Simulation summary

[PBE] Tl2O, sheet, +1.5% biaxial strain in its plane: calculated energy gap = 1.11 eV